{"formula": "Cu5Al", "sg": "P2/m", "xc": "MACE-MPA-0 (machine-learned potential)", "Voigt–Reuss–Hill shear modulus [GPa]": 42.95, "polycrystalline Young's modulus (Hill) [GPa]": 115.9}